DFT (PBEsol) predicts that RhSnV in F-43m has a G_VRH of 49.05 GPa, a polycrystalline Young's modulus (Hill) of 133.9 GPa, a C11 of 231.6 GPa, a C12 of 131.2 GPa and a C44 of 48.31 GPa.
PET-MAD-S 1.6 (machine-learned potential) gives Ba2PbSrTe4 in P2/m a G_VRH of 19.93 GPa, a polycrystalline Young's modulus (Hill) of 50.16 GPa, a VRH Poisson's ratio of 0.258, a speed of sound (longitudinal, polycrystalline) of 3.290 km s⁻¹, an isotropic aggregate VS of 1.878 km s⁻¹ and an elastic-constant Debye temperature TD of 182.2 K.
PET-OMat-S (machine-learned potential) predicts that YNi2GeP in I4mm has a G_VRH of 60.92 GPa, a polycrystalline Young's modulus (Hill) of 157.6 GPa, a C11 of 209.4 GPa, a C12 of 59.67 GPa, a C13 of 103.2 GPa and a C33 of 200.4 GPa.
MACE-MPA-0 (machine-learned potential) gives AuBaCa2La in P4/mmm a G_VRH of 10.58 GPa, a polycrystalline Young's modulus (Hill) of 27.51 GPa, a C11 of 36.04 GPa, a C12 of 10.37 GPa, a C13 of 15.05 GPa and a C33 of 60.62 GPa.
PET-OMAD-S (machine-learned potential) predicts that digallium pentatelluride in I4/m has a G_VRH of 22.65 GPa, a polycrystalline Young's modulus (Hill) of 50.87 GPa, a C11 of 52.63 GPa, a C12 of 6.31 GPa, a C13 of 5.27 GPa and a C33 of 64.22 GPa.
DFT (PBEsol) predicts that BaP4 in P2_1/c has a G_VRH of 10.98 GPa, a polycrystalline Young's modulus (Hill) of 30.14 GPa, a VRH Poisson's ratio of 0.372, a speed of sound (longitudinal, polycrystalline) of 4.094 km s⁻¹, an isotropic aggregate VS of 1.848 km s⁻¹ and an elastic-constant Debye temperature TD of 206.9 K.
PET-MAD-S 1.6 (machine-learned potential) gives Ir4PdAuZn6 in I4/mmm a G_VRH of 68.67 GPa, a polycrystalline Young's modulus (Hill) of 182.0 GPa, a highest Γ-point phonon frequency of the simulation cell of 230.3 1/cm, a VRH Poisson's ratio of 0.325, a speed of sound (longitudinal, polycrystalline) of 4.263 km s⁻¹ and an isotropic aggregate VS of 2.170 km s⁻¹.
PET-OMAD-S (machine-learned potential) predicts that LiTiPdTl in F-43m has a G_VRH of 35.34 GPa, a polycrystalline Young's modulus (Hill) of 95.77 GPa, a C11 of 128.7 GPa, a C12 of 100.6 GPa, a C44 of 64.40 GPa and a VRH Poisson's ratio of 0.355.